Calculated properties

Q: What does ωB97M-V/SMD//B3LYP-D4 with 12 explicit outer waters plus a DLPNO-CCSD(T) correction found without them give for the aqueous equilibrium [MoO2(HPO4)(OH)(H2O)2]⁻ ⇌ [MoO3(HPO4)]²⁻ + 2 H2O + H⁺ (ligand, in any protonation state: phosphate) (remark: the same calculation in ωB97M-V/SMD missed its lab check; the method's mean absolute error on like measurements is 1.9 log units)?
A: The −log K_a at 25 °C is 3.4.

Task: estimate the PBEsol + non-self-consistent spin-orbit coupling on rescaled r2SCAN geometries result for a free-standing 0.92 nm thick (100) film of Mo3Si [Pm-3n] (7 atomic layers, both faces Mo/Si-terminated).
Answer: N(E_F) 0.713 states/(eV atom)

Task: estimate the rev-vdW-DF2 result for the reaction SiH3N(CH3)2* → N(CH3)2* + SiH3* on Si-terminated tetragonal MoSi2(112) precovered with 4.0 N(CH3)2 per nm² (1.24 nm² cell) (remark: the surface itself rearranges; DFT didn't follow the whole path).
Answer: d_TS(N-Si), breaking bond 1.99 Å, imaginary frequency of the transition state (magnitude, rigid slab) 101 cm^-1, net adsorbate charge at the transition state from Bader analysis -0.61 e and zero-point energy contribution to the forward activation barrier -0.03 eV

Q: What does r2SCAN+rVV10 give for the reaction O-H* + Fe(acac)3 → O-Fe(acac)2* + Hacac (first ligand exchange) on alpha-cristobalite SiO₂ (101) surface, single silanol coverage 4.9 /nm² (1.63 nm² surface cell) (remark: this method missed its lab check on barriers; a higher saddle may lie on the way; no saddle was found)?
A: The activation barrier relative to the adsorbed state is 0.86 eV and the overall activation energy, largest rise from any state to a later one, with desorption included is 0.86 eV.